ordered PbSe0.2S0.8 (space group C2/m)
functional: r2SCAN with spin–orbit coupling
valence spin splitting: 0.00 meV
valence spin splitting coefficient α: 0.00 eV Å
conduction spin splitting: 0.00 meV
conduction spin splitting coefficient α: 0.00 eV Å

C9H10ClNO2 (space group P-1)
functional: r2SCAN with spin–orbit coupling
valence spin splitting: 0.00 meV
valence spin splitting coefficient α: 0.00 eV Å
conduction spin splitting: 0.00 meV
conduction spin splitting coefficient α: 0.00 eV Å

Cu2TiS3 (space group Cmc21)
functional: r2SCAN with spin–orbit coupling
valence spin splitting: 42 meV
conduction spin splitting: 0.00 meV

Ca3Ti2O7 (space group Imm2)
functional: r2SCAN with spin–orbit coupling
valence spin splitting: 0.00 meV
conduction spin splitting: 2 meV

C20H38N2O8 (space group P-1)
functional: r2SCAN with spin–orbit coupling
valence spin splitting: 0.00 meV
valence spin splitting coefficient α: 0.00 eV Å
conduction spin splitting: 0.00 meV
conduction spin splitting coefficient α: 0.00 eV Å

strontium nickel phosphide (SrNi2P3) (space group P21/c)
functional: r2SCAN with spin–orbit coupling
valence spin splitting: 0.00 meV
valence spin splitting coefficient α: 0.00 eV Å
conduction spin splitting: 0.00 meV
conduction spin splitting coefficient α: 0.00 eV Å

C23H22BrN3O3 (space group P1)
functional: r2SCAN with spin–orbit coupling
valence spin splitting: 0.00 meV
conduction spin splitting: 0.00 meV

PbP2F12 (space group P-4m2)
functional: r2SCAN with spin–orbit coupling
valence spin splitting: 0.00 meV
conduction spin splitting: 23 meV
conduction spin splitting coefficient α: 0.24 eV Å

Cs2RbTlF6 (space group Fm-3m)
functional: r2SCAN with spin–orbit coupling
valence spin splitting: 0.00 meV
valence spin splitting coefficient α: 0.00 eV Å
conduction spin splitting: 0.00 meV
conduction spin splitting coefficient α: 0.00 eV Å

K2SrZn2H8 (space group R-3m)
functional: r2SCAN with spin–orbit coupling
valence spin splitting: 0.00 meV
valence spin splitting coefficient α: 0.00 eV Å
conduction spin splitting: 0.00 meV
conduction spin splitting coefficient α: 0.00 eV Å

Ga2TeSeS (space group Cc)
functional: r2SCAN with spin–orbit coupling
valence spin splitting: 57 meV
valence spin splitting coefficient α: 0.67 eV Å
conduction spin splitting: 15 meV
conduction spin splitting coefficient α: 0.39 eV Å

SrPaO2N (space group I4/mcm)
functional: r2SCAN with spin–orbit coupling
valence spin splitting: 0.00 meV
valence spin splitting coefficient α: 0.00 eV Å
conduction spin splitting: 0.00 meV
conduction spin splitting coefficient α: 0.00 eV Å